Q: What does HSE06 on r²SCAN geometries give for a Zn atom (bonded to 3 O; to 4 O without the defect; 3.27 Å from the defect) at an O vacancy (charge +2; the missing O was bonded to 2 In and 2 Zn; nearest metals In at 2.0 Å, Zn at 2.5 Å, In at 2.6 Å, Zn at 3.1 Å and Zn at 3.3 Å) in low-density amorphous InGaZnO4 (5.53 g/cm³) (remark: such values missed their lab check; a learned potential made the glass; includes a lasting rearrangement of the glass)?
A: The ⁶⁷Zn quadrupolar coupling constant C_Q is 42.3 MHz.